Within detailed balance with unit sticking on rev-vdW-DF2, MoO2I2 adsorbed on the Mo (321) facet (remark: this method missed its lab check on binding energies) is found to have a log10 of the desorption rate constant in s⁻¹ (200 °C) of -56.4, a log10 of the desorption rate constant in s⁻¹ (300 °C) of -43.4 and a log10 of the desorption rate constant in s⁻¹ (400 °C) of -34.3.